Computed values

At the HSE level, interstitial O near the interface of amorphous ZrO2 on amorphous Al2O3 (5.1 Å into the amorphous Al2O3 from interface 2, bonded to 2 O at charge +2, bonded to 3 Al at charge -2) (remark: one site in one model; a metastable level; its depth differs with its charge; this method missed its lab check; includes rebonding) shows a mass-weighted displacement ΔQ between the charge states (+2/+1) of 10.3 amu^½ Å. According to r2SCAN+rVV10, H₂O₂ on an a-HfO₂ slab with a surface density of 6.7 F per nm² (non-dissociative adsorption, θ = 0.84 nm⁻²) (remark: one small patch, and a learned potential made the glass; the surface is metastable, as it has a lower form; a bond of the surface opens) has a deformation energy of the surface of 0.55 eV, a deformation energy of the adsorbate of 0.03 eV, an interaction energy of the deformed adsorbate and surface of -1.91 eV, a nonlocal dispersion term of the adsorption energy of -0.20 eV, a zero-point energy change on adsorption of 0.10 eV and a highest harmonic wavenumber of the adsorbate of 3716 cm-1. At the r2SCAN+rVV10 level, a lone Ag atom adsorbed on Ta(110) with both in-plane lattice constants expanded by 1.5% shows a distance to the nearest Ta atom (at the easiest hop's saddle) of 2.71 Å, a height above the clean surface's outermost atom (at the easiest hop's saddle) of 2.22 Å, a Bader charge (at the easiest hop's saddle) of -0.39 e and a magnitude of its Hirshfeld spin moment (at the easiest hop's saddle) of 0.00 μB. According to PBEsol on HSE06 geometries, Ga at the Zr position in monoclinic zirconia (charge +1, spin 1, about C1 symmetry, nucleus: O with 1 Ga at 1.89 Å and 2 Zr at 2.14 to 2.15 Å, 2.62 Å from the atom with the most spin) (remark: a lower, rearranged state exists) has an isotropic ¹⁷O hyperfine coupling a of -5.28 MHz, an axial ¹⁷O hyperfine coupling b (A∥ = a + 2b) of 5.89 MHz, a quadrupole coupling eQVzz/h of ¹⁷O of -2.52 MHz and a net spin on the atom (in its Voronoi cell) of 0.146 electrons. According to RPBE on r2SCAN geometries, Pd at the C position in Ti₂CN (I4₁/amd, no. 141) (ordered phase of the alloy) (remark: not checked against measurements) has a solution energy (against bulk Pd and diamond) of 4.54 eV. According to r²SCAN, an O atom (bonded to 1 In and 3 Zn at 2.01 to 2.13 Å) in amorphous In-Zn-O with In:Zn = 1:5 (pristine structure from quench run 4) (remark: such values missed their lab check; a learned potential made the glass) has a quadrupole coupling C_Q of ¹⁷O of -3.51 MHz and a field-gradient asymmetry η of 0.38. According to RPBE//r2SCAN+rVV10, the reaction H(g) → H(surface) on (100) face of cubic TaN carrying 1.3 adsorbed hydrogen atoms per nm², with no adsorbates beforehand (0.77 nm² surface cell) (remark: not checked against measurements; the starting surface has a lower form) has a mean reaction energy (from zero up to this coverage) of -2.54 eV. According to harmonic transition-state theory on optB88-vdW//rev-vdW-DF2, the reaction Cu(hfac)(cod)* → Cu(cyclo[CH2CH2CHCHCH2CHCHCH])(hfac)* + H* on Al-terminated θ-CuAl2(001) precovered with 1.6 hfac per nm² (1.83 nm² cell, cod: 1,5-cyclooctadiene, hfac: hexafluoroacetylacetonate) (remark: the same calculation in rev-vdW-DF2 missed its lab check on clean surfaces' barriers; the surface itself rearranges; the layer rearranges into a higher form than its reference, and a lower one may exist; an adsorbed state may be short-lived; it may split as it lands; the barrier may be far too high, as the path may not begin at the reactant's lowest pose; the barrier may be too low, as DFT didn't follow the whole path; may be too fast, as any rise to the separated fragments isn't counted) has a log10 of the forward rate constant in s⁻¹ (200 °C) of -4.7, a log10 of the forward rate constant in s⁻¹ (300 °C) of -1.5 and a log10 of the forward rate constant in s⁻¹ (400 °C) of 0.7. According to PBEsol on HSE06 geometries, Co at a substitutional site in carbon (C) (Fd-3m, no. 227) (charge 0, spin 1/2, about C2v symmetry, nucleus: Co with 4 C at 1.73 to 1.75 Å, part of the defect and with the most spin) has a net spin on the atom (in its Voronoi cell) of 0.462 electrons. According to PBE0-D3(BJ) on r2SCAN+rVV10 geometries, one N2 molecule in MgAl₂O₄ in non-crystalline form (at the migration bottleneck of one glass model, centred 1.59 Å from the nearest atom before gas insertion, tightest contact 2.17 Å from guest N to host Mg) (remark: not checked against measurements; a learned potential made the glass; bonds of the glass change; what the saddle joins is unconfirmed; a lower path may be missing; the top is approximate, as no saddle converged) has a barrier to permeation (highest point of the easiest path through the glass, relative to the free gas) of 3.78 eV and a barrier to diffusion (highest point of the easiest path through the glass, relative to the lowest site) of 3.25 eV. According to HSE, a Ge–Si defect pair (Ge_Si–Si_N) in beta-silicon nitride (charge +2, spin 1/2, on the N site with 3 Si at a mean 1.74 Å, about Cs symmetry, nucleus: Ge with 5 N at 2.50 to 2.87 Å and 3 Si at 2.50 to 2.83 Å, part of the defect and with the most spin) (remark: the isotropic part lacks core polarization) has a principal ⁷³Ge hyperfine value (smallest in size) of -19.3 MHz, a principal ⁷³Ge hyperfine value (middle in size) of 42.2 MHz and a principal ⁷³Ge hyperfine value (largest in size) of 43.4 MHz. At the HSE06 on r2SCAN geometries level, a Ga atom (bonded to 4 O at 1.81 to 1.93 Å) in amorphous Ga-Zn-O with Ga:Zn = 5:1 (pristine structure from quench run 4) (remark: such values missed their lab check; a learned potential made the glass) shows a quadrupole coupling C_Q of ⁷¹Ga of 20.8 MHz. According to r2SCAN+rVV10, a C atom (bonded to 3 H and O) of intact adsorbed Hf(MeCp)2Me(OMe) on bare Ru(0001) (coverage 0.63 per nm²) (remark: partly dissociated, with a bond stretched by over 18%; at best metastable, as a reacted form is lower) has a shortest bond length C-H of 1.09 Å, a longest bond length C-H of 1.10 Å, a bond length C-O of 1.41 Å and a height above the adsorbate-free surface's top heavy atom of 2.9 Å. At the HSE06 band edges on the r2SCAN+rVV10 line-up level, a ferroelectric o-phase (Pca21) HfO₂ (001) layer between two grounded Mo (110) contacts (8 cation planes thick, bcc Mo strained to fit the film, abrupt single-domain model, polarization counted from cubic fluorite, with 1/2 N added for each outermost cation at its top interface, polarized toward the top interface) (remark: this method missed its lab check) shows an electron barrier (interface that the polarization points away from) of 2.31 eV, an electron barrier (interface that the polarization points toward) of 2.26 eV, a hole barrier (interface that the polarization points away from) of 3.81 eV and a hole barrier (interface that the polarization points toward) of 3.86 eV. At the r2SCAN+rVV10 level, the band of the bend of OH bonded to Ga (one mode per cell) at the reacting site after the step O-Si(SiCl3)Cl2* + H2O → O-Si(SiCl3)Cl(OH)* + HCl (earlier: Si2Cl6 binds at O-H and loses Cl as HCl; SiCl3 = trichlorosilyl) on amorphous InGaZnO4 with 6.9 OH per nm² (1.2 nm² cell) (remark: such values missed their lab check in r2SCAN+rVV10; one small patch, and a learned potential made the glass; the product may have lower forms) shows a harmonic wavenumber of 859 cm-1 and a harmonic wavenumber with D in place of H of 659 cm-1. At the HSE06 on r2SCAN geometries level, a Zn atom (bonded to 4 O; 3.22 Å from the defect) (the higher in coupling of 2 such) at an O vacancy (charge 0; the missing O was bonded to 2 In and 2 Zn; nearest metals In at 1.7 Å, Zn at 2.1 Å, Zn at 2.4 Å, In at 2.6 Å and Zn at 3.2 Å) in amorphous In-Zn-O with In:Zn = 1:2 (remark: such values missed their lab check; a learned potential made the glass; it may ionize in a larger cell) shows a quadrupole coupling C_Q of ⁶⁷Zn of 27.7 MHz. At the r2SCAN+rVV10 on rescaled rev-vdW-DF2 geometries level, a layer of atomic F on the ferromagnetic Co(0001) surface (10.5 F/nm²) (remark: the same calculation in rev-vdW-DF2 missed its lab check on pure metals; metastable, as a structure with another adatom moved lies lower) shows a mean adsorption energy per F atom (F taken from gaseous HF minus ½ H2, negative if exothermic) of -0.71 eV. According to B3LYP-D4/C-PCM, the third transition state in the aqueous cleavage of the Ga-O bond of Ga(OH)2(H2O)-OZn(OH)(H2O)2 (a cluster model of an oxide of In, Ga, Zn or Sn, such as IGZO or ITO) by oxalic acid (3 further explicit waters, etchant at 1 mol/L, a path on which the metal first binds the new group; at this point: Ga-O breaks and H transfer) has a Ga-O distance (bond to the leaving group) of 2.578 Å and a magnitude of the imaginary frequency of 124 cm-1. According to RPBE at r2SCAN's lattice, an Ag–H defect pair (Ag_Zn–Hᵢ) in zinc blende ZnS (C3v-symmetric defect, net charge 0) has a bond length H-S (at the defect, 64-site cell, one k-point) of 1.376 Å. At the r²SCAN level, interstitial O near the interface of amorphous La2O3 on amorphous SiO2 (3.3 Å into the amorphous La2O3 from interface 1, bonded to 3 La + 1 O at charge 0, bonded to 4 La at charge -2, Fermi level at the VBM of amorphous La2O3, against O2 molecules) (remark: one site in one model; the defect moves or rebonds away from this site; not converged with the cell's size; not checked against measurements) shows a formation energy (charge -2) of 1.33 eV. At the r2SCAN molecular dynamics level, one impact of a neutral 25 eV Ar atom on bare MgO(100) slab (incidence 0° from the normal, target 0.1 Å from the outermost atom, O, straight path 0.09 Å from O at the top and 0.10 Å from Mg located 2.1 Å below the top, T_slab = 0 K, depth counted down from the host's highest atom, negative above) (remark: the total energy wasn't well conserved; one trajectory, not a mean) shows a gain in potential energy (at 59.8 fs) of 15.68 eV, a gain in potential energy (at 81.1 fs) of 13.57 eV, a gain in potential energy (at 98.6 fs) of 12.42 eV, a gain in potential energy (at 116.4 fs) of 9.59 eV, a gain in potential energy (at 131.4 fs) of 8.97 eV and a gain in potential energy (at 146.4 fs) of 9.28 eV. At the HSE level, an O atom (bonded to 3 Al at 1.78 to 1.87 Å; 2.9 Å from the defect's centre; 2.3 Å into the amorphous Al2O3 from the interface) at a Ga dangling bond (backed by two As and one O) with added OH (charge 0; 0.2 Å into the amorphous Al2O3 from the interface) in a stack of Al2O3 on cation-terminated In0.5Ga0.5As(001) (remark: one small model of the interface; the alloy is an ordered stand-in) shows an intrinsic-atomic-orbital (IAO) charge of O (ground state) of -0.90 e. At the harmonic transition-state theory on optB88-vdW//rev-vdW-DF2 level, the reaction CH3CH2OH* → CH3CH2O* + H* on Ir(111) precovered with 1.9 (Cp) per nm² (1.61 nm² cell) (remark: the same calculation in rev-vdW-DF2 missed its lab check on clean surfaces' barriers; the layer has a lower arrangement that the search missed) shows a log10 of the forward rate constant in s⁻¹ (200 °C) of 6.8, a log10 of the forward rate constant in s⁻¹ (300 °C) of 7.7, a log10 of the forward rate constant in s⁻¹ (400 °C) of 8.4 and a log10 of the backward rate constant in s⁻¹ (300 °C, per site at unit coverages) of 7.6. At the HSE level, a Mg–Mg defect pair (Mg_In–Mg_In) in bixbyite indium oxide (defect charge -1, S = 1/2, In positions (6 × O, d_avg = 2.18 Å) and (6 × O, d_avg = 2.19 Å), ~C1 point symmetry) (remark: this charge is never the stable one) shows a net spin on all the In atoms of -0.01 electrons, a net spin on all the Mg atoms of -0.01 electrons and a net spin on all the O atoms of 1.02 electrons.